Calculated properties

[r2SCAN+rVV10] YHBrI, neutral Br vacancy in a sheet, 36-atom cell (remark: doubtful: differences from other cells or methods may come from unequal k-meshes, smearings or other settings): largest spin moment on one atom = 0.059 μB
[BEEF-vdW] trigonal Mg2CoBr6 (space group No. 162), two-dimensional (2D) nanosheet, 1 layer thick: largest spin moment on one atom = 2.469 μB